Simulation summary

tetragonal Li₂MgS₄Si (I4̄2m) by DFT-PBEsol → harmonic average of the effective mass of holes over crystal directions 1.424 mₑ, Hill shear modulus 18.57 GPa, Hill-averaged Young's modulus 49.09 GPa, single-crystal elastic constant C11 68.14 GPa, single-crystal elastic constant C12 45.25 GPa
Cs2CaZn2S4 (C2/m), +2% uniaxial strain along [010], other dimensions held by r2SCAN+D3(BJ)-ATM (remark: doubtful) → harmonic average of the effective mass of holes over crystal directions 0.985 mₑ
monoclinic Al₄As₂GaP₃ (Cm) by DFT-PBEsol → harmonic average of the effective mass of holes over crystal directions 0.357 mₑ
hexagonal NiO₃Sr (P6₃/mmc), at 6 GPa by DFT-r2SCAN → harmonic average of the effective mass of holes over crystal directions 3.574 mₑ, optical transition energy (median) 3.511 eV
Mg2Cd2S3Se (Cmm2) by DFT-PBEsol → harmonic average of the effective mass of holes over crystal directions 0.444 mₑ, Hill shear modulus 16.95 GPa, Hill-averaged Young's modulus 46.27 GPa, ν_VRH 0.365, v_L (polycrystal) 4.575 km/s
tetragonal ClH₄InNa₂O₄ (P4/nmm) by GAM (remark: doubtful) → harmonic average of the effective mass of holes over crystal directions 5.722 mₑ
cotunnite (PbCl2) (Pnma) by GLLB-SC → harmonic average of the effective mass of holes over crystal directions 2.231 mₑ
double perovskite GeLa₂MgO₆, -3% equibiaxial strain in (0001), other strain components zero by TASK (remark: doubtful) → harmonic average of the effective mass of holes over crystal directions 1.698 mₑ
triclinic C₂H₂BClF₃N (P1̄) by mTASK (remark: doubtful) → harmonic average of the effective mass of holes over crystal directions 7.447 mₑ
Mg2CdZnTe4 (I-42m) by DFT-PBEsol → harmonic average of the effective mass of holes over crystal directions 0.286 mₑ
triclinic C₁₈H₁₀Cl₂ (P1̄), at 2 GPa by r2SCAN+D3(BJ) → harmonic average of the effective mass of holes over crystal directions 2.389 mₑ
triclinic C₁₆H₄Cl₄N₄ (P1̄) by r2SCAN+D3(BJ) (remark: doubtful) → harmonic average of the effective mass of holes over crystal directions 1.414 mₑ
rhombohedral Al₂As₇Ga₄In (R3m) by DFT-r2SCAN → harmonic average of the effective mass of holes over crystal directions 0.210 mₑ
triclinic C₁₈H₁₄O₂Se₂ (P1̄), +1.5% equibiaxial strain in (010), other strain components zero by r2SCAN+D3(BJ) (remark: doubtful) → harmonic average of the effective mass of holes over crystal directions 1.623 mₑ
tetragonal LaO₂TeY (I4mm), -2.4% isotropic strain within the (001) plane by DFT-r2SCAN → harmonic average of the effective mass of holes over crystal directions 0.469 mₑ, strain energy 14.68 meV atom⁻¹, mean in-plane stress σ_∥ (positive = tensile) -4.874 GPa
monoclinic GeIn₂MgO₈Tl₂ (Cm) by GAM → harmonic average of the effective mass of holes over crystal directions 1.195 mₑ